Crystal; Space group; Theory; Energy of formation [eV per atom]
hexagonal ZrCo₆Ge₆; P6/mmm; DFT (PBE); -0.33
B2 LuAu; Pm-3m; DFT (PBEsol); -0.86
trigonal ordered Si₀.₅Ge₀.₅; P3̄m1; DFT (PBEsol); 0.03
Si2CGe; P-6m2; DFT-LDA; 1.26